Crystal, Space group, Theory, Distance to the convex hull [meV atom⁻¹], Cohesive energy per atom [eV per atom], Mass per unit volume [g/cm³]
EuZr(BO3)2, R-3, r2SCAN, 0.0, 6.87, 4.92